Computed values

Crystal, Space group, System, Method, Remark, Result
BeHgZn₂Se₄, "R3m, no. 160", +1% [0001] uniaxial strain, PBEsol, doubtful: the gap is so narrow that the bands may be inverted, hole mass (harmonic mean over directions) 0.165 m_e
Cu₂CrSe₄, "I4̄2m, no. 121", +2% [001] uniaxial strain, rev-vdW-DF2, -, volume 22 Å³/atom
LiSb₃O₄F₂, "Amm2, no. 38", -, HSE06, -, formation energy -1.6 eV/atom
InSb₅Te₉, "P3m1, no. 156", -, rVV10, -, lowest optical phonon at the zone centre (negative if imaginary) 14.35 cm⁻¹
Al₆BAs₇, "R3m, no. 160", -, MACE-MPA-0 (machine-learned potential), -, elastic constant C44 29.81 GPa; Poisson's ratio (Hill average) 0.319; Vickers hardness (empirical estimate) 5.158 GPa; longitudinal speed of sound in a polycrystal 5.878 km/s; transverse speed of sound in a polycrystal 3.028 km/s; elastic Debye temperature 359.2 K
AlPd₂Cu, "P4/mmm, no. 123", -, r2SCAN, -, density of states within about 0.2 eV of the Fermi level 0.193 states/eV per atom; mean Fermi velocity 6.971 10⁵ m/s; shear modulus (Hill average) 74.10 GPa; Young's modulus (Hill average) 194.9 GPa; elastic constant C11 257.0 GPa; elastic constant C12 126.3 GPa
Ga₂SbB₂As₅, "Imm2, no. 44", -, MACE-MPA-0 (machine-learned potential), without LO-TO splitting, highest zone-center phonon 426 cm-1
RuNiF₆, "R3̄, no. 148", -, MS-PBEl, -, volume 13 Å³/atom